Calculated properties

transition-state theory on r2SCAN-D4//PBE0-D3(BJ) run on gas-phase reaction Sn(OEt)4 + H2S → Sn(OEt)3(SH) + EtOH (remark: not checked against measurements; the barrier from the reactants' complex may be much higher) finished: log10(k′/s⁻¹), with k′ the pseudo-first-order rate constant at 100 Pa co-reactant and 200 °C = 3.1, log10(k′/s⁻¹), with k′ the pseudo-first-order rate constant at 100 Pa co-reactant and 300 °C = 2.9, log10(k′/s⁻¹), with k′ the pseudo-first-order rate constant at 100 Pa co-reactant and 400 °C = 2.8
PBE0-D3(BJ)//ωB97X-D3(BJ) run on dissociation of IrH2Cl into IrH2 and Cl in the gas phase (remark: not checked against measurements) finished: bond strength (BDE, 0 K) = 3.42 eV